rev-vdW-DF2 run on AP-stacked bilayer SnSe₂ along the sliding path from AbC AcB to AbC BaC, anion positions in capital letters, lowest atomic plane first (remark: not checked against measurements) finished: in-plane lattice parameter a constrained to the monolayer value = 3.838 Å, change in the electrostatic potential rise from the vacuum below to the vacuum above = -63.1 mV, switchable 2D polarisation (half the magnitude of the change in vertical dipole per unit area) = 0.279 pC/m, single-layer 2D elastic constant C11 = 62.0 N/m, single-layer 2D elastic constant C12 = 14.7 N/m
rev-vdW-DF2 run on a parallel bilayer of MoS2 sliding from AbA BcB to AbA CaC stacking, under a vertical pressure of 0.5 GPa, sites lettered from the bottom, anions in capitals (remark: not checked against measurements) finished: in-plane lattice parameter a constrained to the monolayer value = 3.163 Å, change in the electrostatic potential rise from the vacuum below to the vacuum above = 141.7 mV, switchable 2D polarisation (half the magnitude of the change in vertical dipole per unit area) = 0.627 pC/m, single-layer 2D elastic constant C11 = 137.9 N/m, single-layer 2D elastic constant C12 = 32.2 N/m
r²SCAN+rVV10 run on bilayer α-In₂Se₃ with oppositely polarized layers (tetrahedral sides inward) sliding from AcBbA BcCaB into AcBbA CaAbC registry, under a normal load of 4 GPa, stacking sequence read from the bottom, uppercase = anion (remark: not checked against measurements; a layer's own planes slip at some shifts, so it may keep its form only by symmetry) finished: in-plane lattice parameter a constrained to the monolayer value = 4.028 Å, change in the electrostatic potential rise from the vacuum below to the vacuum above = 10.7 mV, switchable 2D polarisation (half the magnitude of the change in vertical dipole per unit area) = 0.047 pC/m
r²SCAN+rVV10 run on AP-stacked bilayer PtS₂ along the sliding path from AbC AcB to AbC BaC, under a normal load of 8 GPa, stacking sequence read from the bottom, uppercase = anion (remark: not checked against measurements) finished: in-plane lattice parameter a constrained to the monolayer value = 3.527 Å, change in the electrostatic potential rise from the vacuum below to the vacuum above = -385.1 mV, switchable 2D polarisation (half the magnitude of the change in vertical dipole per unit area) = 1.705 pC/m, sliding barrier ΔE = 78.83 meV per unit cell, interlayer slip barrier per unit interface area = 7.316 meV Å⁻², maximum interlayer shear stress = 1779 MPa
DFT (LDA) run on 4-layer stack of InSe in AbbA BaaB AccA CaaC stacking, anion positions in capital letters, lowest atomic plane first (remark: not checked against measurements) finished: in-plane lattice parameter a constrained to the monolayer value = 3.951 Å, potential step (top vacuum minus bottom vacuum) = -10.9 mV, OOP 2D polarization (positive when pointing up) = -0.097 pC/m
rev-vdW-DF2 run on AP-stacked bilayer HfSe₂ along the sliding path from AbC AcB to AbC BaC, under a normal load of 8 GPa, stacking sequence read from the bottom, uppercase = anion (remark: not checked against measurements) finished: in-plane lattice parameter a constrained to the monolayer value = 3.734 Å, change in the electrostatic potential rise from the vacuum below to the vacuum above = -189.9 mV, switchable 2D polarisation (half the magnitude of the change in vertical dipole per unit area) = 0.841 pC/m, single-layer 2D elastic constant C11 = 72.4 N/m, single-layer 2D elastic constant C12 = 13.2 N/m
optB86b-vdW run on 5-layer stack of WS2 in AbA BaB CbC BaB AbA stacking, anion positions in capital letters, lowest atomic plane first (remark: not checked against measurements) finished: in-plane lattice parameter a constrained to the monolayer value = 3.168 Å, per-interface interlayer cohesive energy = 25.26 meV Å⁻², potential step (top vacuum minus bottom vacuum) = 0.0 mV, OOP 2D polarization (positive when pointing up) = 0.000 pC/m
optB86b-vdW run on AbA-BcB-CaC-stacked WSe₂/MoSe₂/WSe₂ heterotrilayer (bottom layer first), stacking order: bottom → top, anions: uppercase, in-plane lattices: strained to match (remark: not checked against measurements) finished: in-plane lattice constant = 3.295 Å, per-interface interlayer cohesive energy = 24.90 meV Å⁻², potential step (top vacuum minus bottom vacuum) = -102.7 mV, OOP 2D polarization (positive when pointing up) = -0.909 pC/m